## α-cristobalite SiO₂(101) with 4.9 Q³ silanols/nm², O atom (in C6H15O6Si; bonded to C and O) of the adsorbed product of the step O-Si(OEt)3* + O3 → O-Si(OEt)2(OCHMe-OOOH)* (earlier: Si(OEt)4 binds at O-H and loses OEt as EtOH), coverage 0.61 per nm²
r2SCAN on r2SCAN+rVV10 geometries results
remark: the product may have lower forms
atoms-in-molecules (AIM) charge on O in the ground state: -0.60 e
Bader charge on O in the core-hole state, including the charge of the hole: -0.34 e
adsorbate Bader electron gain in the core-hole state (overstates charge transfer): 0.07